DFT results

ZrH2(101) [I4/mmm]/CaGeN2(110) [I-42d] stack; r2SCAN+rVV10; minimum distance across the interface d_min: 2.03 Å; interface dipole (ID): 0.62 eV